DFT results

| compound | symmetry | case | theory | remark | surface energy [J/m2] |
|---|---|---|---|---|---|
| hexagonal InGaO3 | P63/mmc | (10-10) surface, 11.5 Å film | DFT (PBEsol) | - | 1.05 |
| GaAl2P2N | Imm2 | (100) surface, 5.4 Å film | AM05 | doubtful: it includes the strain energy of another functional's geometry | 1.08 |
| VTaC2 | R-3m, No. 166 | (11-20) facet, thickness t = 7.7 Å | DFT (PBE) | - | 3.21 |
| L10 NiFe | - | (110) facet, thickness t = 10.5 Å | DFT (PBEsol) | - | 2.75 |